Computed values

gaseous CoFCl2, name: dichlorofluorocobalt | ωB97X-D3(BJ) | Hirshfeld charge q(Co) 0.51 e | Hirshfeld charge q(F) -0.24 e | Hirshfeld net atomic charge on each chlorine -0.13 e | unpaired spin population on cobalt from Hirshfeld analysis 2.99 | unpaired spin population on fluorine from Hirshfeld analysis 0.30 | Hirshfeld spin population ρ_spin of each Cl 0.36
monoclinic hafnium oxide (P2_1/c, no. 14), Hf self-interstitial, total spin moment of 1 μB in the +1 charge state and 0 μB in the 0 charge state, with a metastable structure in the 0 charge state | DD-r2SCAN | transition level ε(+1/0) measured from the VBM 5.48 eV | transition level ε(+1/0) measured down from the CBM 1.10 eV
amorphous phase of Al3O3N, one Ar atom, lowest-energy interstitial site of one cell, centre 2.14 Å from the nearest pristine host atom, shortest contact with the host Ar···O 2.50 Å, static configuration | r2SCAN+rVV10 (remark: a learned potential made the glass) | harmonic vibrational frequency of the guest's highest mode with the glass atoms frozen 310 1/cm | 2nd highest harmonic vibrational wavenumber of the guest in the rigid glass 160 1/cm | 3rd highest harmonic vibrational wavenumber of the guest in the rigid glass 90 1/cm
Rh (Fm-3m), Y on Rh's site at the coherent twin boundary on (111) | RPBE on r2SCAN geometries (remark: not checked against measurements) | ΔE_seg (site adjacent to the fault plane, nearest position, negative = segregation favored) -0.051 eV | minimum segregation energy among sites near the fault, negative if attractive -0.118 eV